Relaxed structures from a DFT study of Zr at the coincidence interface of Ir(111) with β-Si3N4(0001)

They can include metastable forms and reference structures, such as a clean host or a free molecule. Learned potentials proposed many of the starting structures, and made any amorphous part.

A periodic cell (Ir125N96Si72Zr), relaxed in r2SCAN with the first 67 atoms held:
294
Lattice="13.5935 0 0 -6.7967 11.7723 0 -0.6622 -0.2067 22.9038" pbc="T T T"
Ir -0.175 1.789 1.442
Ir 5.171 1.795 1.435
Ir 10.735 1.868 1.389
Ir 0.954 4.197 1.37
Ir -2.969 6.338 1.383
Ir -3.002 11.196 1.44
Ir -0.253 11.193 1.434
Ir 9.219 4.051 1.47
Ir 7.773 6.46 1.53
Ir -0.32 6.565 1.455
Ir 2.485 6.605 1.521
Ir 5.256 11.116 1.526
Ir -1.621 4.132 1.635
Ir 3.691 4.161 1.587
Ir 6.486 4.155 1.584
Ir -4.312 8.729 1.578
Ir 1.13 8.877 1.57
Ir 3.842 8.855 1.643
Ir -5.702 11.151 1.582
Ir 2.544 11.29 1.57
Ir 2.469 1.737 1.694
Ir 7.839 1.787 1.68
Ir 5.148 6.513 1.658
Ir 6.515 8.815 1.656
Ir -1.596 8.893 1.679
Si 2.797 -0.15 20.997
N 4.523 0.003 20.964
N 11.264 1.145 21
N 2.027 1.412 20.97
N 6.979 1.462 20.963
Si 5.244 1.575 20.997
N 0.154 5.288 21.009
N 8.917 5.367 21.014
N -2.249 8.92 20.965
N 1.953 9.21 21.017
N 6.962 9.413 21.047
Si -1.275 10.36 20.984
Si -1.239 2.528 21.108
Si 9.57 3.732 21.108
N 4.636 4.958 21.062
Si -1.589 5.54 21.111
Si 5.614 6.447 21.135
Si 2.742 7.613 21.112
Si 5.185 9.518 21.121
N -2.284 3.933 21.216
N 4.514 7.858 21.194
N 8.872 -0.081 22.366
Si 10.645 0.282 22.378
Si 7.887 1.444 22.43
Si 1.595 2.211 22.436
N 4.719 2.359 22.413
N 2.426 3.825 22.381
Si 4.23 4.003 22.446
Si 1.222 5.179 22.379
Si 8.481 6.345 22.387
N 6.786 6.453 22.375
N 2.162 6.594 22.355
N -4.546 8.063 22.375
Si -2.733 8.147 22.429
Si -5.604 9.538 22.435
Si 1.342 10.043 22.408
N -0.333 10.408 22.403
N 4.593 10.528 22.363
N -4.419 10.777 22.409
N -0.151 2.511 22.5
N 9.013 2.805 22.5
N -2.12 6.487 22.5
Ir 11.989 1.023 3.635
Ir 1.079 5.69 3.631
Ir 9.281 5.682 3.645
Ir 3.867 0.972 3.742
Ir 6.501 0.973 3.746
Ir -4.321 10.391 3.741
Ir 1.118 10.444 3.737
Ir -1.611 10.469 3.735
Ir 1.084 0.99 3.797
Ir 9.285 1.031 3.806
Ir -0.25 3.337 3.785
Ir 2.441 3.337 3.832
Ir 5.157 3.34 3.75
Ir 7.912 3.361 3.787
Ir 10.628 3.359 3.806
Ir -1.606 5.693 3.781
Ir 3.781 5.702 3.779
Ir 6.535 5.676 3.785
Ir -2.96 8.028 3.801
Ir -0.243 8.046 3.77
Ir 7.914 8.022 3.763
Ir 2.446 8.069 3.768
Ir 5.176 8.056 3.825
Ir 3.847 10.45 3.755
Ir 6.562 10.422 3.798
Ir 7.921 0.219 5.934
Ir -4.343 7.26 5.942
Ir -1.596 7.252 5.949
Ir -2.984 9.63 5.93
Ir -0.246 9.631 5.944
Ir -0.258 0.191 6.022
Ir 2.459 0.21 5.974
Ir 5.196 0.211 6.006
Ir 10.647 0.203 5.97
Ir -1.608 2.542 5.972
Ir 1.097 2.549 6.001
Ir 3.829 2.551 5.979
Ir 6.562 2.562 5.978
Ir 9.279 2.577 6.003
Ir -2.974 4.929 5.981
Ir -0.228 4.9 5.952
Ir 2.467 4.929 5.975
Ir 5.164 4.898 5.975
Ir 7.899 4.934 5.988
Ir 1.14 7.269 5.966
Ir 3.812 7.27 6.008
Ir 6.54 7.258 6.006
Ir -5.678 9.619 5.97
Ir 2.484 9.643 5.95
Ir 5.199 9.623 6.004
Ir -0.239 6.468 8.107
Ir -1.619 8.837 8.084
Ir 1.121 8.841 8.113
Ir -2.96 11.171 8.129
Ir -0.25 1.753 8.244
Ir 2.494 1.752 8.229
Ir 5.209 1.777 8.186
Ir 7.935 1.777 8.196
Ir 10.664 1.785 8.21
Ir -1.588 4.137 8.151
Ir 1.112 4.143 8.193
Ir 3.818 4.126 8.188
Ir 6.559 4.118 8.19
Ir 9.28 4.139 8.211
Ir -3.008 6.52 8.191
Ir 5.176 6.453 8.189
Ir 7.927 6.485 8.219
Ir -4.314 8.819 8.197
Ir 3.814 8.824 8.188
Ir 6.548 8.831 8.219
Ir -5.675 11.206 8.227
Ir -0.161 11.233 8.163
Ir 2.499 11.177 8.18
Ir 5.23 11.177 8.261
Ir 2.436 6.491 8.361
Ir -0.269 8.036 10.207
Ir -1.485 10.409 10.192
Ir 9.321 0.949 10.328
Ir 2.459 3.34 10.335
Ir -1.647 5.782 10.25
Ir 5.119 7.989 10.335
Ir 3.929 0.911 10.392
Ir -0.22 3.274 10.42
Ir 5.231 3.279 10.419
Ir 7.971 3.343 10.424
Ir 10.696 3.391 10.401
Ir 6.562 5.68 10.407
Ir 7.924 8.056 10.363
Ir 1.2 10.343 10.397
Ir -4.298 10.426 10.368
Ir 3.903 10.365 10.443
Ir 11.944 0.924 10.473
Ir 1.172 1.045 10.473
Ir 6.731 0.97 10.46
Ir 3.834 5.548 10.484
Ir 9.232 5.776 10.491
Ir -2.901 8.187 10.54
Ir 6.645 10.368 10.484
Ir 0.993 5.607 10.587
Ir 2.366 8.017 10.665
N 1.589 9.308 12.262
Si 5.155 1.871 12.409
Si 9.304 3.757 12.434
Si 5.125 9.587 12.433
Si -4.258 11.565 12.447
N 4.259 0.253 12.511
N 11.577 1.056 12.515
N 1.637 1.238 12.501
N 6.754 1.276 12.54
Si -1.193 2.547 12.476
N -2.445 3.81 12.518
Si -1.694 5.442 12.486
Si 5.778 6.325 12.464
Si 3.24 6.917 12.499
N 4.781 7.846 12.48
N 6.862 9.561 12.453
Si -1.511 10.512 12.452
N 9.045 5.441 12.554
N 0.093 5.623 12.597
N -2.187 8.853 12.551
N 4.235 5.429 12.678
Zr -0.022 7.906 12.7
N 9.028 0.066 13.693
Si 1.511 10.251 13.719
Si 10.809 0.231 13.79
Si 7.908 1.434 13.784
Si 1.426 2.293 13.814
N 2.179 3.916 13.765
N -4.644 7.913 13.791
Si -5.679 9.356 13.799
N -0.323 10.269 13.8
N -0.266 2.661 13.946
N 4.696 2.658 13.891
N 8.891 2.892 13.882
Si 3.899 4.199 13.893
Si 1.137 5.299 13.907
Si 8.359 6.268 13.863
N -2.048 6.49 13.896
N 2.126 6.821 13.87
Si -2.92 8.067 13.878
N 4.596 10.35 13.905
N -4.57 10.689 13.914
N 6.612 6.326 13.956
N 4.483 0.039 15.231
N 4.468 7.854 15.248
N 1.941 9.319 15.198
N 11.288 1.073 15.278
N 6.96 1.449 15.278
N 1.968 1.458 15.273
Si 5.206 1.678 15.273
Si -1.293 2.53 15.326
Si 9.481 3.762 15.295
N -2.344 3.96 15.286
N 4.444 5.021 15.343
N 0.162 5.404 15.347
N 8.822 5.399 15.322
Si -1.609 5.568 15.345
Si 5.531 6.419 15.332
Si 2.7 7.713 15.286
N -2.327 8.904 15.313
N 6.942 9.32 15.278
Si 5.182 9.489 15.297
Si -1.298 10.353 15.287
Si -4.088 11.615 15.289
N 9.016 0.018 16.678
Si 10.784 0.204 16.708
Si 7.971 1.455 16.699
Si 1.489 2.327 16.714
N 4.727 2.525 16.727
N 9 2.903 16.74
N 2.215 3.954 16.728
Si 8.294 6.246 16.743
N 2.194 6.855 16.727
N -4.59 7.872 16.726
Si -2.829 8.053 16.748
Si -5.637 9.309 16.712
Si 1.496 10.174 16.68
N -0.273 10.327 16.695
N 4.707 10.35 16.741
N -4.596 10.753 16.72
N -0.28 2.503 16.754
Si 3.982 4.136 16.764
Si 1.181 5.394 16.757
N -2.08 6.44 16.773
N 6.523 6.413 16.764
N 4.494 0.016 18.122
N 1.985 1.454 18.143
N 6.993 1.467 18.144
Si 5.22 1.638 18.15
N 1.993 9.298 18.125
Si -1.258 10.353 18.144
Si -4.072 11.603 18.148
N 11.305 1.052 18.151
Si -1.262 2.5 18.198
Si 9.524 3.755 18.186
N -2.303 3.938 18.212
N 4.508 4.988 18.197
N 0.188 5.404 18.183
N 8.785 5.369 18.171
Si -1.581 5.559 18.209
Si 5.541 6.436 18.212
Si 2.732 7.683 18.178
N 4.494 7.866 18.194
N -2.292 8.902 18.162
N 6.976 9.325 18.166
Si 5.208 9.491 18.188
N 9.042 0.005 19.613
Si 10.807 0.199 19.59
Si 8.005 1.452 19.572
Si 1.511 2.321 19.586
N -0.261 2.486 19.634
N 4.738 2.501 19.586
N 9.032 2.902 19.631
N 2.245 3.946 19.643
Si 4.027 4.122 19.633
Si 1.195 5.381 19.606
Si 8.311 6.232 19.609
N -2.059 6.419 19.645
N 6.552 6.434 19.631
N 2.241 6.809 19.607
N -4.571 7.862 19.635
Si -2.8 8.035 19.592
Si -5.617 9.317 19.606
Si 1.515 10.148 19.581
N -0.244 10.337 19.559
N 4.717 10.349 19.62
N -4.565 10.741 19.579

A periodic cell (Ir124N96Si72Zr), relaxed in r2SCAN with the first 67 atoms held:
293
Lattice="13.5935 0 0 -6.7967 11.7723 0 -0.6622 -0.2067 22.9038" pbc="T T T"
Ir -0.175 1.789 1.442
Ir 5.171 1.795 1.435
Ir 10.735 1.868 1.389
Ir 0.954 4.197 1.37
Ir -2.969 6.338 1.383
Ir -3.002 11.196 1.44
Ir -0.253 11.193 1.434
Ir 9.219 4.051 1.47
Ir 7.773 6.46 1.53
Ir -0.32 6.565 1.455
Ir 2.485 6.605 1.521
Ir 5.256 11.116 1.526
Ir -1.621 4.132 1.635
Ir 3.691 4.161 1.587
Ir 6.486 4.155 1.584
Ir -4.312 8.729 1.578
Ir 1.13 8.877 1.57
Ir 3.842 8.855 1.643
Ir -5.702 11.151 1.582
Ir 2.544 11.29 1.57
Ir 2.469 1.737 1.694
Ir 7.839 1.787 1.68
Ir 5.148 6.513 1.658
Ir 6.515 8.815 1.656
Ir -1.596 8.893 1.679
Si 2.797 -0.15 20.997
N 4.523 0.003 20.964
N 11.264 1.145 21
N 2.027 1.412 20.97
N 6.979 1.462 20.963
Si 5.244 1.575 20.997
N 0.154 5.288 21.009
N 8.917 5.367 21.014
N -2.249 8.92 20.965
N 1.953 9.21 21.017
N 6.962 9.413 21.047
Si -1.275 10.36 20.984
Si -1.239 2.528 21.108
Si 9.57 3.732 21.108
N 4.636 4.958 21.062
Si -1.589 5.54 21.111
Si 5.614 6.447 21.135
Si 2.742 7.613 21.112
Si 5.185 9.518 21.121
N -2.284 3.933 21.216
N 4.514 7.858 21.194
N 8.872 -0.081 22.366
Si 10.645 0.282 22.378
Si 7.887 1.444 22.43
Si 1.595 2.211 22.436
N 4.719 2.359 22.413
N 2.426 3.825 22.381
Si 4.23 4.003 22.446
Si 1.222 5.179 22.379
Si 8.481 6.345 22.387
N 6.786 6.453 22.375
N 2.162 6.594 22.355
N -4.546 8.063 22.375
Si -2.733 8.147 22.429
Si -5.604 9.538 22.435
Si 1.342 10.043 22.408
N -0.333 10.408 22.403
N 4.593 10.528 22.363
N -4.419 10.777 22.409
N -0.151 2.511 22.5
N 9.013 2.805 22.5
N -2.12 6.487 22.5
Ir 11.982 1.025 3.635
Ir 1.072 5.69 3.632
Ir 9.274 5.685 3.643
Ir 3.863 0.969 3.738
Ir 6.497 0.969 3.743
Ir 5.142 3.34 3.747
Ir 1.108 10.442 3.74
Ir -1.623 10.463 3.739
Ir 1.071 0.991 3.798
Ir 9.278 1.032 3.808
Ir -0.255 3.338 3.787
Ir 2.429 3.341 3.841
Ir 7.903 3.365 3.784
Ir 10.618 3.36 3.803
Ir -1.609 5.685 3.8
Ir 3.771 5.707 3.783
Ir 6.518 5.679 3.801
Ir -2.97 8.025 3.803
Ir -0.249 8.045 3.769
Ir 7.907 8.021 3.76
Ir 2.436 8.071 3.771
Ir 5.167 8.06 3.825
Ir -4.333 10.397 3.755
Ir 6.55 10.419 3.803
Ir 3.838 10.452 3.764
Ir 7.903 0.221 5.936
Ir -2.99 9.616 5.95
Ir -0.265 9.627 5.949
Ir -0.278 0.199 6.009
Ir 2.439 0.196 5.967
Ir 5.162 0.215 5.989
Ir 10.63 0.201 5.982
Ir -1.622 2.543 5.973
Ir 1.087 2.555 6.027
Ir 3.808 2.556 5.99
Ir 6.542 2.564 5.969
Ir 9.263 2.587 6.005
Ir -3.002 4.933 5.977
Ir -0.248 4.917 5.965
Ir 2.449 4.92 5.996
Ir 5.154 4.903 5.97
Ir 7.887 4.936 5.985
Ir -4.364 7.264 5.952
Ir -1.612 7.256 5.952
Ir 1.124 7.266 5.976
Ir 3.797 7.271 6.012
Ir 6.526 7.263 6.016
Ir -5.697 9.618 5.975
Ir 2.456 9.635 5.967
Ir 5.183 9.626 6.024
Ir -1.612 4.146 8.144
Ir -0.252 6.484 8.143
Ir -1.63 8.81 8.108
Ir 1.092 8.829 8.138
Ir -2.982 11.171 8.132
Ir -0.193 11.245 8.139
Ir 2.473 11.197 8.147
Ir -0.268 1.752 8.241
Ir 5.181 1.788 8.176
Ir 7.912 1.79 8.177
Ir 10.643 1.791 8.214
Ir 1.101 4.126 8.25
Ir 3.786 4.117 8.207
Ir 6.528 4.127 8.191
Ir 9.255 4.155 8.216
Ir -3.045 6.524 8.193
Ir 5.148 6.453 8.195
Ir -4.347 8.824 8.218
Ir 3.789 8.828 8.191
Ir 6.516 8.839 8.219
Ir -5.715 11.213 8.222
Ir 2.479 1.782 8.253
Ir 7.898 6.51 8.253
Ir 5.165 11.161 8.321
Ir 2.414 6.459 8.357
Ir -1.669 5.804 10.238
Ir -1.47 10.375 10.173
Ir 3.98 0.862 10.348
Ir 9.286 0.987 10.319
Ir -0.297 8.038 10.287
Ir 5.088 8.002 10.336
Ir -4.354 10.445 10.345
Ir 1.165 10.382 10.348
Ir 1.091 0.991 10.407
Ir 6.708 0.982 10.433
Ir -0.288 3.253 10.367
Ir 5.216 3.252 10.411
Ir 7.965 3.358 10.423
Ir 10.658 3.42 10.428
Ir 6.526 5.679 10.384
Ir 11.901 0.933 10.488
Ir 3.784 5.555 10.462
Ir 9.209 5.798 10.497
Ir 7.857 8.094 10.467
Ir 6.553 10.373 10.512
Ir 0.977 5.622 10.586
Ir -2.938 8.204 10.585
Ir 2.309 7.989 10.662
Ir 3.779 10.352 10.669
Zr 2.412 3.22 11.119
N 2.161 9.657 11.968
Si 5.195 1.85 12.416
N 6.992 9.326 12.374
Si -1.434 10.397 12.438
Si -4.193 11.632 12.408
N 4.344 0.218 12.471
N 11.594 1.099 12.518
N 6.82 1.345 12.509
N 1.859 1.452 12.45
Si -1.174 2.594 12.489
Si 9.363 3.778 12.459
N -2.402 3.879 12.514
N 8.993 5.438 12.532
Si -1.588 5.541 12.494
N 0.137 5.478 12.527
Si 5.797 6.321 12.464
Si 3.232 6.912 12.502
N 4.78 7.828 12.475
N -2.349 8.922 12.495
Si 5.231 9.532 12.453
N 4.264 5.414 12.65
N 2.218 3.924 13.63
Si 1.547 10.231 13.639
N 9.077 0.058 13.684
N -0.245 10.337 13.746
Si 10.86 0.226 13.784
Si 7.959 1.43 13.778
N -4.575 7.901 13.835
Si -5.589 9.331 13.799
Si 1.448 2.307 13.879
N 4.723 2.651 13.893
N 8.944 2.887 13.884
Si 3.954 4.213 13.899
Si 1.148 5.39 13.858
Si 8.39 6.277 13.877
N -2.103 6.427 13.908
N 2.252 6.76 13.913
Si -2.825 8.035 13.851
N 4.747 10.37 13.889
N -4.62 10.781 13.867
N -0.239 2.613 13.963
N 6.636 6.336 13.953
N 2.005 9.326 15.141
N 4.519 0.03 15.206
Si -1.228 10.342 15.234
N 11.319 1.061 15.281
N 2.009 1.471 15.298
N 6.996 1.453 15.268
Si 5.24 1.667 15.271
Si -1.272 2.516 15.342
Si 9.516 3.756 15.305
N -2.311 3.941 15.3
N 4.489 5.02 15.345
N 0.192 5.397 15.318
N 8.837 5.384 15.328
Si -1.587 5.561 15.325
Si 5.566 6.433 15.334
Si 2.74 7.711 15.271
N 4.516 7.868 15.256
N -2.273 8.907 15.284
N 7.003 9.312 15.269
Si 5.247 9.491 15.302
Si -4.052 11.618 15.277
Si 1.532 10.169 16.638
N 9.045 0.015 16.672
Si 10.809 0.199 16.707
Si 7.998 1.45 16.696
Si 1.513 2.335 16.734
N 4.752 2.519 16.722
N 9.025 2.897 16.746
N 2.242 3.958 16.696
Si 1.201 5.407 16.731
Si 8.326 6.245 16.746
N 2.221 6.863 16.722
N -4.55 7.869 16.733
Si -2.784 8.055 16.72
Si -5.597 9.301 16.712
N -0.235 10.327 16.67
N 4.746 10.352 16.738
N -4.566 10.755 16.708
N -0.255 2.495 16.767
Si 4.011 4.133 16.759
N -2.052 6.433 16.762
N 6.553 6.418 16.768
N 4.518 0.013 18.112
N 7.011 1.463 18.139
Si 5.239 1.635 18.147
N -2.265 8.901 18.148
N 2.013 9.302 18.108
Si -1.23 10.349 18.12
Si -4.047 11.601 18.144
N 11.319 1.051 18.153
N 2.008 1.455 18.153
Si -1.248 2.499 18.203
Si 9.54 3.753 18.191
N -2.286 3.937 18.217
N 4.527 4.986 18.194
N 0.208 5.401 18.167
N 8.803 5.366 18.177
Si -1.563 5.56 18.198
Si 5.559 6.437 18.21
Si 2.747 7.685 18.173
N 4.512 7.866 18.197
N 6.999 9.323 18.16
Si 5.228 9.488 18.186
N 9.05 0.003 19.613
Si 10.814 0.197 19.588
Si 8.012 1.45 19.573
Si 1.519 2.323 19.589
N -0.252 2.485 19.64
N 4.747 2.499 19.582
N 9.04 2.9 19.634
N 2.253 3.947 19.637
Si 4.036 4.121 19.628
Si 1.201 5.384 19.599
Si 8.321 6.234 19.608
N -2.046 6.419 19.64
N 6.561 6.434 19.635
N 2.248 6.812 19.605
N -4.559 7.863 19.636
Si -2.785 8.037 19.579
Si -5.606 9.316 19.605
Si 1.523 10.146 19.568
N -0.236 10.335 19.555
N 4.728 10.349 19.617
N -4.554 10.742 19.575

A periodic cell (Ir124N96Si72Zr), relaxed in r2SCAN with the first 67 atoms held:
293
Lattice="13.5935 0 0 -6.7967 11.7723 0 -0.6622 -0.2067 22.9038" pbc="T T T"
Ir -0.175 1.789 1.442
Ir 5.171 1.795 1.435
Ir 10.735 1.868 1.389
Ir 0.954 4.197 1.37
Ir -2.969 6.338 1.383
Ir -3.002 11.196 1.44
Ir -0.253 11.193 1.434
Ir 9.219 4.051 1.47
Ir 7.773 6.46 1.53
Ir -0.32 6.565 1.455
Ir 2.485 6.605 1.521
Ir 5.256 11.116 1.526
Ir -1.621 4.132 1.635
Ir 3.691 4.161 1.587
Ir 6.486 4.155 1.584
Ir -4.312 8.729 1.578
Ir 1.13 8.877 1.57
Ir 3.842 8.855 1.643
Ir -5.702 11.151 1.582
Ir 2.544 11.29 1.57
Ir 2.469 1.737 1.694
Ir 7.839 1.787 1.68
Ir 5.148 6.513 1.658
Ir 6.515 8.815 1.656
Ir -1.596 8.893 1.679
Si 2.797 -0.15 20.997
N 4.523 0.003 20.964
N 11.264 1.145 21
N 2.027 1.412 20.97
N 6.979 1.462 20.963
Si 5.244 1.575 20.997
N 0.154 5.288 21.009
N 8.917 5.367 21.014
N -2.249 8.92 20.965
N 1.953 9.21 21.017
N 6.962 9.413 21.047
Si -1.275 10.36 20.984
Si -1.239 2.528 21.108
Si 9.57 3.732 21.108
N 4.636 4.958 21.062
Si -1.589 5.54 21.111
Si 5.614 6.447 21.135
Si 2.742 7.613 21.112
Si 5.185 9.518 21.121
N -2.284 3.933 21.216
N 4.514 7.858 21.194
N 8.872 -0.081 22.366
Si 10.645 0.282 22.378
Si 7.887 1.444 22.43
Si 1.595 2.211 22.436
N 4.719 2.359 22.413
N 2.426 3.825 22.381
Si 4.23 4.003 22.446
Si 1.222 5.179 22.379
Si 8.481 6.345 22.387
N 6.786 6.453 22.375
N 2.162 6.594 22.355
N -4.546 8.063 22.375
Si -2.733 8.147 22.429
Si -5.604 9.538 22.435
Si 1.342 10.043 22.408
N -0.333 10.408 22.403
N 4.593 10.528 22.363
N -4.419 10.777 22.409
N -0.151 2.511 22.5
N 9.013 2.805 22.5
N -2.12 6.487 22.5
Ir 11.985 1.028 3.636
Ir 1.075 5.689 3.634
Ir 9.278 5.683 3.643
Ir 3.867 0.971 3.735
Ir 6.498 0.968 3.739
Ir 5.148 3.344 3.747
Ir -4.334 10.389 3.742
Ir 1.112 10.446 3.732
Ir -1.625 10.462 3.741
Ir 1.075 0.988 3.8
Ir 9.282 1.035 3.801
Ir -0.256 3.342 3.789
Ir 2.431 3.34 3.832
Ir 7.909 3.372 3.792
Ir 10.627 3.364 3.81
Ir -1.611 5.695 3.786
Ir 3.779 5.71 3.784
Ir 6.528 5.683 3.783
Ir -2.969 8.024 3.804
Ir -0.246 8.043 3.769
Ir 7.91 8.029 3.777
Ir 2.441 8.074 3.767
Ir 5.176 8.058 3.826
Ir 3.847 10.45 3.769
Ir 6.559 10.418 3.803
Ir 7.91 0.223 5.933
Ir -2.971 9.628 5.932
Ir -0.253 9.632 5.941
Ir -0.274 0.199 6.013
Ir 2.442 0.206 5.975
Ir 5.177 0.222 5.979
Ir 10.636 0.201 5.982
Ir -1.62 2.54 5.975
Ir 1.086 2.552 6.01
Ir 3.817 2.554 5.98
Ir 6.55 2.56 5.963
Ir 9.268 2.581 5.998
Ir -2.987 4.934 5.985
Ir -0.239 4.913 5.971
Ir 2.457 4.929 5.971
Ir 5.159 4.902 5.975
Ir 7.891 4.929 5.978
Ir -4.357 7.269 5.965
Ir -1.607 7.257 5.958
Ir 1.131 7.275 5.972
Ir 3.809 7.279 6.015
Ir 6.534 7.263 6.023
Ir -5.691 9.618 6
Ir 2.46 9.635 5.964
Ir 5.178 9.636 6.003
Ir -0.239 6.486 8.132
Ir -1.614 8.823 8.115
Ir 1.103 8.837 8.136
Ir -2.962 11.174 8.111
Ir -0.185 11.248 8.137
Ir 2.489 11.198 8.145
Ir 2.479 1.748 8.229
Ir 5.2 1.783 8.172
Ir 7.92 1.795 8.184
Ir 10.652 1.788 8.211
Ir -1.599 4.141 8.157
Ir 1.102 4.144 8.202
Ir 3.806 4.132 8.179
Ir 6.551 4.133 8.187
Ir 9.271 4.15 8.219
Ir -3.045 6.538 8.204
Ir 5.174 6.467 8.199
Ir 7.908 6.503 8.237
Ir -4.347 8.825 8.244
Ir 3.81 8.836 8.193
Ir -5.705 11.201 8.226
Ir -0.263 1.753 8.257
Ir 2.43 6.483 8.339
Ir 6.548 8.824 8.263
Ir 5.181 11.161 8.329
Ir -1.656 5.82 10.246
Ir -1.487 10.416 10.164
Ir 9.294 0.992 10.32
Ir 2.457 3.328 10.334
Ir -0.247 8.023 10.289
Ir 5.057 7.972 10.345
Ir 1.169 10.382 10.347
Ir -4.315 10.479 10.322
Ir 3.938 0.919 10.403
Ir 6.718 0.975 10.441
Ir -0.224 3.257 10.419
Ir 5.212 3.264 10.406
Ir 7.952 3.361 10.41
Ir 10.701 3.386 10.419
Ir 6.514 5.679 10.396
Ir 11.885 0.95 10.494
Ir 1.178 1.04 10.502
Ir 3.812 5.545 10.473
Ir 9.247 5.757 10.463
Ir -2.882 8.19 10.54
Ir 6.581 10.408 10.456
Ir 0.979 5.613 10.588
Ir 2.311 7.999 10.657
Ir 3.804 10.354 10.671
Zr 7.941 8.112 10.953
N 2.162 9.661 11.968
Si 5.165 1.831 12.418
Si 9.369 3.755 12.446
Si -1.435 10.384 12.43
N 4.321 0.193 12.496
N 11.575 1.085 12.524
N 1.69 1.225 12.509
N 6.8 1.339 12.504
Si -1.177 2.571 12.503
N -2.402 3.859 12.507
N 0.138 5.419 12.527
N 8.987 5.411 12.524
Si -1.586 5.516 12.495
Si 5.75 6.303 12.476
Si 3.199 6.892 12.507
N 4.744 7.824 12.491
N -2.322 8.89 12.47
N 6.932 9.383 12.471
Si 5.186 9.539 12.475
Si -4.208 11.54 12.459
N 4.232 5.395 12.648
Si 1.538 10.224 13.643
N 9.055 0.055 13.688
N -4.635 7.882 13.692
N -0.255 10.327 13.743
Si 10.836 0.223 13.797
Si 7.94 1.425 13.777
Si 1.456 2.292 13.825
N 2.19 3.907 13.774
Si -2.839 8.02 13.819
N 4.7 2.635 13.883
N 8.935 2.877 13.876
Si 3.898 4.183 13.89
Si 1.142 5.332 13.877
Si 8.359 6.228 13.868
N -2.121 6.412 13.9
N 2.22 6.741 13.914
Si -5.642 9.342 13.874
N 4.695 10.361 13.916
N -4.575 10.692 13.932
N -0.244 2.615 13.959
N 6.61 6.314 13.956
N 1.99 9.315 15.142
N 4.512 0.019 15.217
Si -1.244 10.33 15.228
N 11.305 1.059 15.286
N 1.997 1.449 15.285
N 6.981 1.452 15.266
Si 5.223 1.663 15.267
Si -1.271 2.512 15.336
Si 9.51 3.743 15.3
N -2.324 3.933 15.296
N 4.473 5.002 15.337
N 0.167 5.393 15.329
N 8.823 5.375 15.323
Si -1.6 5.555 15.327
Si 5.538 6.411 15.341
Si 2.714 7.692 15.268
N 4.493 7.852 15.263
N -2.3 8.889 15.264
N 6.969 9.302 15.318
Si 5.206 9.479 15.322
Si -4.058 11.609 15.302
Si 1.519 10.16 16.636
N 9.031 0.01 16.67
Si 10.795 0.198 16.712
Si 7.984 1.445 16.693
Si 1.508 2.323 16.718
N 4.74 2.514 16.721
N 9.014 2.892 16.743
N 2.228 3.95 16.73
Si 1.186 5.393 16.736
Si 8.308 6.237 16.741
N 2.205 6.853 16.725
N -4.566 7.863 16.7
Si -2.797 8.045 16.711
Si -5.609 9.3 16.74
N -0.25 10.311 16.664
N -4.574 10.745 16.732
N -0.262 2.488 16.764
Si 3.994 4.128 16.757
N -2.071 6.426 16.762
N 6.538 6.408 16.768
N 4.725 10.347 16.754
N 4.511 0.009 18.117
N 7.003 1.46 18.139
Si 5.23 1.633 18.145
N -2.277 8.895 18.14
N 2.004 9.296 18.107
Si -1.24 10.343 18.118
N 11.311 1.05 18.155
N 2.001 1.45 18.151
Si -1.252 2.496 18.2
Si 9.534 3.749 18.187
N -2.294 3.934 18.216
N 4.52 4.981 18.193
N 0.196 5.399 18.174
N 8.795 5.364 18.172
Si -1.572 5.556 18.199
Si 5.55 6.43 18.213
Si 2.737 7.678 18.171
N 4.504 7.861 18.201
N 6.989 9.317 18.179
Si 5.217 9.483 18.197
Si -4.054 11.601 18.155
N 9.046 0.001 19.612
Si 10.809 0.197 19.59
Si 8.008 1.448 19.57
Si 1.516 2.322 19.586
N -0.256 2.484 19.639
N 4.743 2.498 19.584
N 9.035 2.899 19.633
N 2.25 3.946 19.646
Si 4.031 4.12 19.628
Si 1.198 5.381 19.599
Si 8.317 6.231 19.606
N -2.052 6.417 19.641
N 6.558 6.431 19.635
N 2.244 6.81 19.607
N -4.562 7.861 19.63
Si -2.787 8.035 19.578
Si -5.607 9.314 19.613
Si 1.518 10.143 19.566
N -0.242 10.33 19.551
N 4.721 10.348 19.624
N -4.556 10.738 19.583
